Calculated properties

| compound | case | theory | remark | leading-edge position of the O K-edge XAS at σ_abs = 0.25 Mb [eV] | O K-edge absorption centroid position in the 528–548 eV window [eV] | X-ray absorption peak energy Ep (O K edge, 1st of 3 peaks) [eV] | photon energy of O K-edge absorption peak 2 of 3 [eV] | O K-edge photoabsorption peak location (no. 3 of 3) [eV] |
|---|---|---|---|---|---|---|---|---|
| amorphous InGaZnO4 (cooled at 270 K/ps) | O atom (neighbours Ga at 1.86 Å (which has 5 O), Ga at 1.87 Å (3 O), Zn at 1.95 Å (5 O); 3.23 Å from the defect) at an O vacancy (charge 0; the missing O was bonded to 1 In, 2 Ga and 1 Zn; nearest metals Ga at 1.5 Å, Zn at 1.7 Å, Ga at 2.4 Å, In at 2.5 Å and In at 3.5 Å), 1 eV broadening, energy scale calibrated to ZnO's measured peak | r2SCAN with a full core hole | such values missed their lab check; a learned potential made the glass | 532.40 | 538.75 | 535.4 | 539.5 | 541.9 |